Calculated properties

At the HISS level, an O vacancy near the interface of nitrided SiO2 on 4H-SiC(11-20) (2.0 Å into the amorphous SiO2 from interface 1, at a site bonded to 2 Si) (remark: one site in one model; the same calculation in HSE06 missed its lab check) shows an effective U for charge state +1 of -1.40 eV.
According to HISS, substitutional N on an O site near the amorphous HfO₂/amorphous InGaZn₄O₇ interface (1.7 Å into the amorphous HfO2 from interface 2, at a site bonded to 3 Hf) (remark: one site in one model; includes a wider rearrangement of the stack; not converged with the cell's size; the same calculation in HSE06 missed its lab check) has an effective U for charge state +4 of 1.12 eV.
According to r2SCAN, an O vacancy near the SiO₂/polar-Al₀.₂₅Ga₀.₇₅N interfaces (4.4 Å into the amorphous SiO2 from interface 1, the metal face, (0001), of Al0.25Ga0.75N against SiO2, at a site bonded to 2 Si) (remark: one site in one model; includes a wider rearrangement of the stack; not converged with the cell's size; the same calculation in HSE06 missed its lab check) has an effective U for charge state +1 of 0.85 eV.
According to HSE06, a Ga vacancy near the Al₂O₃/In₀.₅Ga₀.₅As(001) (As-terminated) interface (5.4 Å into the In0.5Ga0.5As from interface 2, the lower As-terminated (001) face of In0.5Ga0.5As against Al2O3, at a site bonded to 4 As) (remark: one site in one model; the defect moves or rebonds away from this site; includes a wider rearrangement of the stack; not converged with the cell's size; this method missed its lab check) has an effective U for charge state 0 of -0.42 eV.
According to r2SCAN, an Al vacancy near the heterointerface of Al₀.₅Ga₀.₅N grown pseudomorphically on GaN(0001) (1.6 Å into the Al0.5Ga0.5N from interface 1, the Ga face, (0001), of GaN against Al0.5Ga0.5N, at a site bonded to 4 N) (remark: one site in one model; a broken-symmetry spin state; the same calculation in HSE06 missed its lab check) has an effective U for charge state 0 of 0.89 eV.
At the HISS level, substitutional N on an O site near the amorphous Al₂O₃/amorphous InGaZnO₄ interface (5.2 Å into the amorphous Al2O3 from interface 2, at a site bonded to 3 Al) (remark: one site in one model; includes a wider rearrangement of the stack; not converged with the cell's size; the same calculation in HSE06 missed its lab check) shows an effective U for charge state +1 of -0.20 eV and an effective U for charge state 0 of 0.71 eV.
According to TASK, interstitial O atom in the vicinity of the a-Al₂O₃/a-SiO₂ interface (0.9 Å into the amorphous Al2O3 from interface 2, bonded to 4 Al at charge +2, bonded to 4 Al at charge -2) (remark: one site in one model; the defect moves or rebonds away from this site; not converged with the cell's size; a charge may be bound only by the small cell; the same calculation in HSE06 missed its lab check) has an effective U for charge state 0 of 1.20 eV.
According to TASK, interstitial O close to the a-Al₂O₃/(2̄01)-oriented β-Ga₂O₃ interface (0.7 Å into the β-Ga2O3 from interface 1, bonded to 3 Ga at charge +1, bonded to 3 Ga at charge -2) (remark: one site in one model; the defect moves or rebonds away from this site; not converged with the cell's size; its depth differs with its charge; the same calculation in HSE06 missed its lab check) has an effective U for charge state -1 of -0.64 eV.
According to HISS, O_i near the SiO₂/Si₀.₇₅Ge₀.₂₅(001) interface, Si₀.₇₅Ge₀.₂₅ strained to Si (3.7 Å into the amorphous SiO2 from interface 2, bonded to 1 O + 1 Si at charge 0, bonded to 2 Si at charge -2) (remark: one site in one model; the defect moves or rebonds away from this site; its depth differs with its charge; the same calculation in HSE06 missed its lab check) has an effective U for charge state -1 of 0.85 eV.
At the r2SCAN level, interstitial O atom in the vicinity of the a-HfO₂/a-SiO₂ interface (5.0 Å into the amorphous SiO2 from interface 1, bonded to 1 O + 1 Si at charge 0, bonded to 2 Si at charge -2) (remark: one site in one model; the same calculation in HSE06 missed its lab check) shows an effective U for charge state -1 of 0.17 eV.
According to HISS, interstitial O atom in the vicinity of the a-SiO₂/a-InGaZnO₄ interface (5.1 Å into the amorphous InGaZnO4 from interface 1, bonded to 1 O at charge +2, bonded to 1 Ga + 1 In + 1 Zn at charge 0) (remark: one site in one model; includes a wider rearrangement of the stack; the defect moves or rebonds away from this site; not converged with the cell's size; its depth differs with its charge; the same calculation in HSE06 missed its lab check) has an effective U for charge state +1 of -0.42 eV.